First-principles data

According to r²SCAN, a B antisite on the N site in BN in F4̄3m (net charge +4 e) (remark: such values missed their lab check, which had only other elements) has an initial-state B 1s core-level binding energy shift relative to the pristine crystal for an atom 0.7 Å from the defect center of 4.77 eV, a mean initial-state B 1s binding energy shift of 3 atoms at 1.7 Å from the defect centre, relative to the pristine crystal of 3.26 eV, a B 1s binding energy shift from the defect-free crystal in the initial-state approximation, for one atom 2.5 Å from the defect centre (lower value of 2 site types at this distance) of 2.87 eV and an average initial-state B 1s core-level shift (CLS, binding-energy scale) from pristine bulk for 3 atoms in the shell 2.5 Å from the defect center, higher in value of the shell's 2 environments of 3.17 eV.